{"compound": "CrB-type AlZr", "space_group": "Cmcm", "method": "r2SCAN", "remark": "doubtful", "mean Fermi velocity [10⁵ m/s]": 4.574}
{"compound": "HfMoZr", "space_group": "P3m1", "method": "r2SCAN", "remark": "doubtful", "mean Fermi velocity [10⁵ m/s]": 3.415}